Calculated properties

- Bi$_2$PdF$_8$ [#12]: r²SCAN+rVV10 per-atom electron population of the occupied F(2p) states 5.6, centre of gravity of the occupied F 2p states with respect to the top of the valence band -3.25 eV
- PtAu$_2$Zn$_7$ [#156]: DFT (r2SCAN) per-atom electron population of the occupied Pt(5d) states 9.4, platinum 5d band centre (filled states only, Fermi level at zero) -3.69 eV, per-atom electron population of the occupied Au(5d) states 9.8, gold 5d band centre (filled states only, Fermi level at zero) -5.23 eV, per-atom electron population of the occupied Zn(3d) states 10, zinc 3d band centre (filled states only, Fermi level at zero) -7.56 eV